Computed values

[r²SCAN+D4] Cd2Zn3S2Se3 (R3m) (remark: doubtful): orientationally averaged electronic relative permittivity εr,∞ = 6.115, mean long-wavelength refractive index = 2.473